Computed values

## cubic Y2O3 (Ia-3), Ge on Y's site next to interstitial O, charge +2, spin 1/2, on the Y site with 6 O at a mean 2.28 Å, about C1 symmetry, nucleus: Y with 6 O at 2.21 to 2.41 Å, 2.33 Å from the atom with the most spin
PBEsol on HSE06 geometries results
remark: the isotropic part lacks core polarization
⁸⁹Y isotropic hyperfine coupling constant: 4.05 MHz
anisotropic ⁸⁹Y hyperfine parameter b (A∥ = a + 2b): 0.11 MHz